First-principles data

| Formula | Symmetry | Functional | Remark | Piezoelectric polarisation per unit strain, e31 [C/m²] | Piezoelectric polarisation per unit strain, e32 [C/m²] | Piezoelectric polarisation per unit strain, e33 [C/m²] | Piezoelectric polarisation per unit strain, e34 [C/m²] | Piezoelectric polarisation per unit strain, e35 [C/m²] | Piezoelectric polarisation per unit strain, e36 [C/m²] |
|---|---|---|---|---|---|---|---|---|---|
| CuCoAs₂O₇ | P1 | r2SCAN+U and HSE06 | signs depend on the cell's orientation | -0.19 | -0.12 | 0.00 | 0.19 | -0.16 | -0.16 |